clean Cu(100), surface Cu atom (bonded to 8 Cu, and to Ti of the adsorbate; level with the adsorbate-free surface's top heavy atom; one of 3 alike) beside the adsorbed product of the step Ti(NMe2)4 → Ti(NMe2)3* + NMe2*, adsorbed at an areal density of 0.99/nm²
functional: r²SCAN ΔSCF on r²SCAN+rVV10 geometries
remark: its lab check passed, but had no case like this; the product may have lower forms
Cu 2p3/2 core-level binding energy relative to E_F (calibrated against one experimental peak): 932.68 eV
ΔE_B(Cu 2p3/2) relative to the substrate line: -0.13 eV
initial-state contribution to the Cu 2p3/2 core-level shift relative to the substrate peak: -0.25 eV
relaxation contribution to the Cu 2p3/2 chemical shift with respect to the substrate peak: 0.12 eV